{"compound": "thermal ALD of CoSi2 on Si-terminated CoSi2(111) from CoCp(CO)2, then SiHCl3, then H2", "system": "doses: 10 Pa for 2 s then 100 Pa for 10 s then 100 Pa for 10 s, with 5 s purges", "method": "a mean-field microkinetic model on optB88-vdW//rev-vdW-DF2 (worse than guessing on published processes)", "remark": "this model missed its lab check; growth from the precursor alone may be false; the model has no sink for the precursor's carbon, so any that stays limits growth; saturation is unsure, as dense layers rebuild the surface; self-limited growth, off the film's composition, with solid C favoured", "net Co gain per ALD cycle at a substrate temperature of 300 °C [atoms/nm²]": 2.0, "net Si gain per ALD cycle at a substrate temperature of 300 °C [atoms/nm²]": 2.0, "net Co gain per ALD cycle at a substrate temperature of 400 °C [atoms/nm²]": 2.8, "net Si gain per ALD cycle at a substrate temperature of 400 °C [atoms/nm²]": 2.8}
{"compound": "Co(acac)2/SiH4/H2 thermal ALD process for CoSi on CoSi(100) with mixed Co/Si termination", "system": "doses: 10 Pa for 2 s then 100 Pa for 10 s then 100 Pa for 10 s, with 5 s purges, acac: acetylacetonate", "method": "a mean-field microkinetic model on optB88-vdW//rev-vdW-DF2 (worse than guessing on published processes)", "remark": "this model missed its lab check; growth from the precursor alone may be false; the model has no sink for the precursor's carbon, so any that stays limits growth; no growth of CoSi, with solid SiO2 favoured; that may be false, as this functional puts deposition too far uphill; not yet steady", "net Co gain per ALD cycle at a substrate temperature of 100 °C [atoms/nm²]": 0.024, "net Si gain per ALD cycle at a substrate temperature of 100 °C [atoms/nm²]": 0.048}